DFT results

Crystal & Space group & Method & Density [g/cm³] & Mean distance to the nearest neighbour [Å] & Lattice constant a [Å] & Lattice constant c [Å] & Mean distance from the S site to its 2 nearest neighbours [Å] \\
\hline
TaSbS5 & I4mm & PBEsol & 3.333 & 2.352 & 6.059 & 12.57 & 2.571 \\